Computed values

r²SCAN+rVV10 run on PbLa2S4 [I-42d] finished: hole mass in the lightest direction = 1.01 mₑ, hole mass in the heaviest direction = 10.73 mₑ, density-of-states mass of the holes = 4.38 mₑ, holes' distance to the next band at their edge = 0.06 eV, holes' least distance to the next band, among the states near their edge = 0.00 eV, distance from the holes' edge to the other spin's = 0.00 eV
r²SCAN+rVV10 run on α-germanium monotelluride finished: hole mass in the lightest direction = 0.15 mₑ, hole mass in the heaviest direction = 0.21 mₑ, density-of-states mass of the holes = 0.86 mₑ, holes' distance to the next band at their edge = 1.61 eV, holes' least distance to the next band, among the states near their edge = 1.48 eV, distance from the holes' edge to the other spin's = 0.00 eV [experimental value: hole mass 0.3 m_e (2e+20 carriers per cm³, density-of-states)]
r²SCAN+D4 run on orthorhombic bismuth trisulfide finished: hole mass in the lightest direction = 1.05 mₑ, hole mass in the heaviest direction = 1.97 mₑ, density-of-states mass of the holes = 2.85 mₑ, holes' distance to the next band at their edge = 0.08 eV, holes' least distance to the next band, among the states near their edge = 0.00 eV, distance from the holes' edge to the other spin's = 0.00 eV
r²SCAN run on pyrochlore lutetium stannate finished: hole mass in the lightest direction = 1.91 mₑ, hole mass in the heaviest direction = 1.91 mₑ, density-of-states mass of the holes = 4.76 mₑ, holes' distance to the next band at their edge = 0.00 eV, holes' least distance to the next band, among the states near their edge = 0.00 eV, distance from the holes' edge to the other spin's = 0.00 eV
r²SCAN run on CaFe2O4-type monocalcium gallate finished: hole mass in the lightest direction = 2.58 mₑ, hole mass in the heaviest direction = 11.83 mₑ, density-of-states mass of the holes = 10.95 mₑ, holes' distance to the next band at their edge = 0.00 eV, holes' least distance to the next band, among the states near their edge = 0.00 eV, distance from the holes' edge to the other spin's = 0.00 eV
r²SCAN+rVV10 run on ZnInOF3 [Amm2] finished: hole mass in the lightest direction = 3.24 mₑ, hole mass in the heaviest direction = 11.42 mₑ, distance from the holes' edge to the other spin's = 0.00 eV, holes' distance to the next band at their edge = 0.68 eV